Calculated properties

- Ag2GaCrF8 in Cmmm: r²SCAN+U avg. Bader vol. (Ag) 18.9 Å³, avg. Bader vol. (Ga) 6.8 Å³, avg. Bader vol. (Cr) 7.8 Å³, avg. Bader vol. (F) 14.6 Å³
- HfRuRhGa in F-43m: r2SCAN avg. Bader vol. (Hf) 11.9 Å³, avg. Bader vol. (Ru) 18.1 Å³, avg. Bader vol. (Rh) 18.0 Å³, avg. Bader vol. (Ga) 12.5 Å³
- PbBi2Se4 in R-3m: r²SCAN+rVV10 avg. Bader vol. (Pb) 25.2 Å³, avg. Bader vol. (Bi) 24.5 Å³, avg. Bader vol. (Se) 32.2 Å³
- MgNiGe2 in Cmcm: r2SCAN avg. Bader vol. (Mg) 6.2 Å³, avg. Bader vol. (Ni) 15.9 Å³, avg. Bader vol. (Ge) 20.2 Å³
- SrGa2Sb2 in R-3m: r²SCAN+rVV10 avg. Bader vol. (Sr) 20.8 Å³, avg. Bader vol. (Ga) 21.3 Å³, avg. Bader vol. (Sb) 41.0 Å³
- YPdSn2 in P4/nmm: r2SCAN avg. Bader vol. (Y) 16.9 Å³, avg. Bader vol. (Pd) 24.1 Å³, avg. Bader vol. (Sn) 26.4 Å³
- Rb8Au5Br in I-4: r2SCAN avg. Bader vol. (Rb) 30.7 Å³, avg. Bader vol. (Au) 52.3 Å³, avg. Bader vol. (Br) 47.7 Å³
- Zr3PoCl7 in P1: r²SCAN+rVV10 avg. Bader vol. (Zr) 14.3 Å³, avg. Bader vol. (Po) 44.4 Å³, avg. Bader vol. (Cl) 30.0 Å³
- Ca2Pt4Al3Sn in P-4m2: r2SCAN avg. Bader vol. (Ca) 13.7 Å³, avg. Bader vol. (Pt) 31.3 Å³, avg. Bader vol. (Al) 7.4 Å³, avg. Bader vol. (Sn) 20.2 Å³
- RuPt3 in P4/mmm: r2SCAN avg. Bader vol. (Ru) 12.8 Å³, avg. Bader vol. (Pt) 15.5 Å³
- Nd7MnBr12 in R-3: r²SCAN+rVV10 avg. Bader vol. (Nd) 21.9 Å³, avg. Bader vol. (Mn) 33.0 Å³, avg. Bader vol. (Br) 39.7 Å³
- Sc2Co3Sn in P63/mmc: r2SCAN avg. Bader vol. (Sc) 11.4 Å³, avg. Bader vol. (Co) 16.4 Å³, avg. Bader vol. (Sn) 23.1 Å³
- holmium dititanate in Fd-3m: r2SCAN avg. Bader vol. (Ho) 12.7 Å³, avg. Bader vol. (Ti) 6.8 Å³, avg. Bader vol. (O) 12.6 Å³
- Rh9Ir2Pt in P4/mmm: r2SCAN avg. Bader vol. (Rh) 13.4 Å³, avg. Bader vol. (Ir) 15.2 Å³, avg. Bader vol. (Pt) 15.9 Å³
- Mn2FeTi3(PO4)6 in R3: r²SCAN+U avg. Bader vol. (Mn) 11.5 Å³, avg. Bader vol. (Fe) 9.2 Å³, avg. Bader vol. (Ti) 6.8 Å³, avg. Bader vol. (P) 2.8 Å³, avg. Bader vol. (O) 15.5 Å³
- Sc2AgGa3 in Pmm2: r2SCAN avg. Bader vol. (Sc) 12.1 Å³, avg. Bader vol. (Ag) 22.3 Å³, avg. Bader vol. (Ga) 20.5 Å³
- Cs3KNa2As2 in P3m1: r²SCAN+rVV10 avg. Bader vol. (Cs) 42.7 Å³, avg. Bader vol. (K) 25.1 Å³, avg. Bader vol. (Na) 13.4 Å³, avg. Bader vol. (As) 59.0 Å³
- AuZn5 in Cm: r2SCAN avg. Bader vol. (Au) 19.8 Å³, avg. Bader vol. (Zn) 13.7 Å³
- LaZn2Ge2 in I4/mmm: r2SCAN avg. Bader vol. (La) 23.0 Å³, avg. Bader vol. (Zn) 15.6 Å³, avg. Bader vol. (Ge) 22.6 Å³
- Sr3Ag9Ga2 in Immm: r2SCAN avg. Bader vol. (Sr) 19.6 Å³, avg. Bader vol. (Ag) 23.9 Å³, avg. Bader vol. (Ga) 20.2 Å³
- silver(I) selenide in Cmcm: r2SCAN avg. Bader vol. (Ag) 21.6 Å³, avg. Bader vol. (Se) 25.5 Å³
- Na6Be8O11 in P-1: r2SCAN avg. Bader vol. (Na) 8.7 Å³, avg. Bader vol. (Be) 1.5 Å³, avg. Bader vol. (O) 17.5 Å³
- Cs3TlCd2Br8 in P-3m1: r²SCAN+rVV10 avg. Bader vol. (Cs) 43.3 Å³, avg. Bader vol. (Tl) 29.4 Å³, avg. Bader vol. (Cd) 21.4 Å³, avg. Bader vol. (Br) 44.8 Å³
- BaSrAuI in R3m: r²SCAN+rVV10 avg. Bader vol. (Ba) 30.5 Å³, avg. Bader vol. (Sr) 23.7 Å³, avg. Bader vol. (Au) 46.1 Å³, avg. Bader vol. (I) 53.8 Å³
- HfZrZn17 in R3m: r2SCAN avg. Bader vol. (Hf) 16.8 Å³, avg. Bader vol. (Zr) 16.6 Å³, avg. Bader vol. (Zn) 14.4 Å³
- MgAl4VO8 in R3m: r²SCAN+U avg. Bader vol. (Mg) 4.9 Å³, avg. Bader vol. (Al) 3.4 Å³, avg. Bader vol. (V) 9.2 Å³, avg. Bader vol. (O) 13.3 Å³
- wurtz-stannite Li2CdSnS4: r2SCAN avg. Bader vol. (Li) 3.7 Å³, avg. Bader vol. (Cd) 20.5 Å³, avg. Bader vol. (Sn) 18.4 Å³, avg. Bader vol. (S) 34.1 Å³
- Cs3InAs2 in Ibam: r²SCAN+rVV10 avg. Bader vol. (Cs) 40.9 Å³, avg. Bader vol. (In) 22.5 Å³, avg. Bader vol. (As) 43.9 Å³
- K3NaTh2Se6 in C2/m: r²SCAN+rVV10 avg. Bader vol. (K) 21.7 Å³, avg. Bader vol. (Na) 10.0 Å³, avg. Bader vol. (Th) 22.5 Å³, avg. Bader vol. (Se) 41.3 Å³
- UMn2 in Fd-3m: r2SCAN avg. Bader vol. (U) 21.4 Å³, avg. Bader vol. (Mn) 13.7 Å³
- NpIBrF in R3m: r²SCAN+rVV10 avg. Bader vol. (Np) 19.9 Å³, avg. Bader vol. (I) 43.9 Å³, avg. Bader vol. (Br) 36.4 Å³, avg. Bader vol. (F) 11.5 Å³
- Sc2AsS in P63/mmc: r2SCAN avg. Bader vol. (Sc) 11.0 Å³, avg. Bader vol. (As) 28.9 Å³, avg. Bader vol. (S) 26.8 Å³